[SevenNet-l3i5 (machine-learned potential)] FeRu (P4/mmm), +1% uniaxial strain along [100]: lowest Γ-point phonon frequency excluding acoustic modes (imaginary reported as negative) = 107.0 1/cm
[CHGNet 0.3.0 (machine-learned potential)] TaTiO₄ (Cmmm), ε_[010] = -1%, uniaxial: ΔE vs. the undeformed cell = 0.805 meV/atom, uniaxial stress (+ tensile, − compressive) = -2.013 GPa
[DFT-PBEsol] CrCuSeTe (P3m1): density ρ = 7.159 g/cm^3, nearest-neighbor distance averaged over all atoms = 2.630 Å, unit-cell edge length a = 3.879 Å, lattice constant c = 5.735 Å, ⟨d⟩ from the Cu site to its 8 NNs = 2.723 Å
[PBE+D3(BJ)] willemite-II Si₃N₄ (I4̄3d), -0.5% isotropic strain within the (111) plane: computed band gap = 4.07 eV [experimental value: unstrained Si3N4 (amorphous): band gap = 5.0 eV (approximate value)]